First-principles data

Task: estimate the HSE06 on r2SCAN geometries result for a Ga atom (bonded to 4 O; 3.33 Å from the defect) at an O vacancy (charge 0; the missing O was bonded to 3 In and 1 Zn; nearest metals Zn at 1.7 Å, In at 1.8 Å, In at 2.6 Å, In at 3.1 Å and In at 3.3 Å) in a-InGaZnO4 obtained at a quenching rate of 3 K ps⁻¹ (remark: such values missed their lab check; a learned potential made the glass).
Answer: ⁷¹Ga quadrupolar coupling constant C_Q 9.0 MHz